First-principles data

Within LDA, an anatase TiO2 supercell of 8 formula units with 2 Sc and 2 Ta substituting for Ti (space group P-1, lowest-energy configuration sampled, fully relaxed at zero pressure, a ≤ b in the parent anatase frame, single domain, strain held fixed, 0 K) (remark: the same calculation in r2SCAN+rVV10 missed its lab check) is found to have a ⟨εs⟩ of 50.9, a zero-frequency relative permittivity along a of 87.7, a static κ along the b axis of 47.3 and a static permittivity εc of 17.7.